LuHCl2 (P63/mmc, #194) by rev-vdW-DF2 => net spin moment 0.0 Bohr magnetons per atom
Ge5As2Te (C2/m, #12) by r2SCAN+rVV10 => volume 25 Å³ per atom
Ba2ZnMoO6 (Fm-3m, #225) by r2SCANh => E_f -2.6 eV per atom
AgAuF4 (silver tetrafluoroaurate) (I4/mcm, #140) by HSE06 => E_f -1.2 eV per atom
Ba3OsON4 (P63mc, #186) by HSE06 => calculated smallest valence-to-conduction band separation at the same k-point 3.45 eV
orthorhombic ZnSnN2 (Pna21) by r2SCAN => density 6.52 g/cm^3, energy above the convex hull of competing phases -69 meV atom⁻¹, crystal binding energy relative to isolated atoms 3.64 eV per atom
Tl3PS6 (P1, #1) by HSE06 => calculated smallest valence-to-conduction band separation at the same k-point 2.69 eV
CsMoCl3 (Cmcm, #63) by r2SCAN+U+rVV10 => calculated smallest valence-to-conduction band separation at the same k-point 2.27 eV
NbON (Pmmn) by r2SCAN+D3 => net spin moment 0.0 Bohr magnetons per atom
Sr2NbMoO6 (P-1, #2) by HSE06 => volume 13 Å³ per atom
Cr2O4F (C2/c, #15) by PBE => volume 14 Å³ per atom
BaPdGe (P213, #198) by r2SCAN => density 6.66 g/cm^3, energy above the convex hull of competing phases -106 meV atom⁻¹, total density of states (TDOS) at E_F 0.22 per eV per atom